| crystal | symmetry | theory | result |
|---|---|---|---|
| CuBiIO6 | C2/c, No. 15 | r²SCAN | electron effective mass me* along the b direction 5.3 m_e; effective electron mass along a* 5.9 m_e; electron mass parallel to the c-axis 15 m_e |
| Al2Rb2Si3O10 | Fdd2, No. 43 | r²SCAN | electron mass parallel to the c-axis 0.47 m_e; electron mass parallel to the a-axis 0.48 m_e; electron effective mass me* along the b direction 0.49 m_e |
| Fe2NdBaO5 | Pmma, No. 51 | r2SCAN+U | electron mass parallel to the c-axis 0.69 m_e; electron mass parallel to the a-axis 1.2 m_e; electron effective mass me* along the b direction 1.9 m_e |
| C14H18BrNO4S | P21, No. 4 | r2SCAN+rVV10 | electron effective mass me* along the b direction 24 m_e; effective electron mass at 5° to the c direction 27 m_e |
| SnK4Se4 | Pnma, No. 62 | r2SCAN+rVV10 | electron mass parallel to the c-axis 0.40 m_e; electron mass parallel to the a-axis 0.41 m_e; electron effective mass me* along the b direction 0.41 m_e |
| Ruddlesden-Popper Sr2ZrO4 | I4/mmm | r²SCAN | me* in the ab plane 0.38 m_e; electron mass parallel to the c-axis 44 m_e |
| La2Si3O9 | C2/m, No. 12 | r²SCAN | electron effective mass me* along the b direction 4.3 m_e; electron effective mass at 32° from the normal to the bc plane 15 m_e |
| YCeSe3 | Cmcm, No. 63 | r2SCAN+rVV10 | electron mass parallel to the a-axis 0.37 m_e; electron mass parallel to the c-axis 0.84 m_e; electron effective mass me* along the b direction 0.85 m_e |